Computed values

Formula & Symmetry & Case & Method & ⁶⁹Ga nuclear quadrupole coupling eQV_zz/h [MHz] & Voronoi atomic spin population ρ [electrons] \\
\hline
wurtzite GaN & P63mc & Ag on Ga's site, charge +1, spin 3/2, about C3v symmetry, nucleus: Ga with 4 N at 1.93 to 1.95 Å, 3.24 Å from the atom with the most spin, mean of 6 alike & r2SCAN on HSE06 geometries & 8.37 & -0.001 \\